Calculated properties

Calculations on CdAs₂ (cadmium diarsenide) (I4₁22) (+1.6% uniaxial strain along [001], other dimensions held) with PBEsol (remark: doubtful: the gap is so narrow that the bands may be crossed or inverted) yield a calculated minimum direct energy gap of 0.762 eV.
With SCAN, we obtain for NaK2Br3 (I4/mmm) (on the lattice of NaK2Cl3) a calculated minimum direct energy gap of 5.293 eV.